We ran HISS on a neutral Bi vacancy in CaBi2O6 (P42/mnm) (36-atom cell) and found that its computed widest band gap in the vicinity of the Fermi level is 1.645 eV, its computed gap between the highest occupied and lowest unoccupied levels is 1.645 eV, its total magnetic moment per cell is 5 Bohr magnetons and its largest atomic spin magnetic moment is 0.907 Bohr magnetons.
We ran r2SCAN on a B-for-Al substitution (site 1 of 4) in Al<sub>7</sub>PSb<sub>6</sub> (I-4m2) (1/14 substitution) and found that its computed widest band gap in the vicinity of the Fermi level is 1.095 eV and its computed gap between the highest occupied and lowest unoccupied levels is 1.095 eV.
We ran r2SCAN on Li<sub>4</sub>Mg<sub>2</sub>SiGe (Cmm2) and found that its computed widest band gap in the vicinity of the Fermi level is 0.242 eV and its computed gap between the highest occupied and lowest unoccupied levels is 0.242 eV.
When a Te-for-As substitution (site 1 of 2) in Ga<sub>2</sub>Al<sub>2</sub>PAs<sub>3</sub> (Fmm2) (1/12 substitution) is calculated with HSE06, the computed widest band gap in the vicinity of the Fermi level is 1.852 eV and the computed gap between the highest occupied and lowest unoccupied levels is 0.000 eV.
When K<sub>2</sub>NaIrCl<sub>6</sub> (I4/m) is calculated with optPBE-vdW, the computed widest band gap in the vicinity of the Fermi level is 1.698 eV and the computed gap between the highest occupied and lowest unoccupied levels is 1.698 eV.
We ran HSE06 on a Sb-for-Ge substitution in half-Heusler ZrNiGe (1/8 substitution) and found that its computed widest band gap in the vicinity of the Fermi level is 0.726 eV and its computed gap between the highest occupied and lowest unoccupied levels is 0.000 eV.
When ZnAlNO (Pca2<sub>1</sub>) is calculated with B1WC, the computed widest band gap in the vicinity of the Fermi level is 3.494 eV and the computed gap between the highest occupied and lowest unoccupied levels is 3.494 eV.
When a Ti-for-In substitution (next to 4 P) in In<sub>4</sub>AlP<sub>3</sub>Sb<sub>2</sub> (I-4m2) (1/12 substitution) is calculated with DD-RSH-CAM, the computed widest band gap in the vicinity of the Fermi level is 1.066 eV, the computed gap between the highest occupied and lowest unoccupied levels is 1.066 eV, the total magnetic moment per cell is 1 Bohr magnetons and the largest atomic spin magnetic moment is 0.881 Bohr magnetons.